DFT results

wurtzite cadmium sulfide (No. 186), N incorporated on the S sublattice by HSE06 (remark: this charge state isn't settled) → d_NN(N–S) at q = +3 1.58 Å, displacement of N from the lattice site in charge state +3 2.49 Å, d_NN(N–Cd) at q = 0 2.24 Å, displacement of N from the lattice site in charge state 0 0.09 Å
2H-molybdenum disulfide (No. 194), N at an interstitial site by r2SCAN+rVV10 → d_NN(N–S) at q = 0 1.66 Å, d_NN(N–S) at q = -1 1.67 Å